## Hf1 Si4 V2 Zr1 (Pmm2, orthorhombic), at 5 GPa
DFT-PBEsol results
electronic density of states near the Fermi level (within about 0.2 eV): 0.493 states/eV per atom

## Hf1 Se8 Ti2 Zr1 (C222, orthorhombic)
DFT-PBEsol results
atomic volume: 23.4 Å³ per atom

## kyawthuite (bismuth antimonate) (C2/c, monoclinic), +3.6% shear strain between [010] and [001]
SCAN results
computed smallest direct gap: 3.216 eV

## Pb1 Ru2 Si1 (P2₁, monoclinic)
MACE-MPA-0 (machine-learned potential) results
atomic volume: 16.6 Å³ per atom